Computed values

SnCdSeTe (Pm) by r²SCAN+rVV10 → average of the 3 shortest interatomic distances from the Cd site 2.902 Å